DFT results

Task: estimate the r2SCAN molecular dynamics result for the recoil ejection of HfF5 from the surface of surface-fluorinated monoclinic HfO₂(1̄11) (F areal density 18.3 nm⁻²) (Hf at z_top − 1.78 Å (z_top = highest atom), HfF₅ kicked as one unit along the outward normal with its shared ligands, bonded to the surface via 3 Hf-O and 7 F-Hf, A = 1.31 nm², T = 0 K, 11.4 eV recoil, single trajectory, fragment = kicked atoms + ligands that went with them − any that came off) (remark: may be off, as the trajectory didn't conserve energy well).
Answer: rise of the departing fragment (at 312.92 fs) 3.51 Å, rise of the departing fragment (at 399.1 fs) 4.01 Å, rise of the departing fragment (at 477.1 fs) 4.51 Å and rise of the departing fragment (at 558.1 fs) 5.01 Å

Q: What does HSE06-D3(BJ) give for the band of the rock of NH2 bonded to Si (mixed with the motion of the slab's own bonds; Si-N stretch of NH2 bonded to Si; 4 modes per cell) at the reacting site after the step N-H* + HfCl4 → N-HfCl3* + HCl on (101)-oriented alpha-cristobalite SiO₂ with 4.9 surface NH₂ sites per nm² (1.6 nm² surface cell) (remark: such values missed their lab check in r2SCAN+rVV10; one of several forms of this termination; the product may have lower forms)?
A: The harmonic wavenumber (intensity-weighted mean) is 906 cm-1.